compound, space group, theory, calculated band gap [eV]
Ba3I5Cl, "Amm2, orthorhombic", hybrid DFT (HSE06), 3.94
NbMg2N3, "Cm, monoclinic", hybrid DFT (HSE06), 2.39
Au3LiS2, "Cccm, orthorhombic", hybrid DFT (HSE06), 2.07
Y2O4, "P2_1/c, monoclinic", hybrid DFT (HSE06), 5.77
NbCsN2, "I-42d, tetragonal", DD-r²SCANH with spin-orbit coupling, 2.95
Sn2SrSe3, "P-3m1, trigonal", hybrid DFT (HSE06), 0.79
CsCuO, Cmcm, hybrid DFT (HSE06), 2.24
Sc2CO, "R-3m, rhombohedral", DFT (r2SCAN), 1.34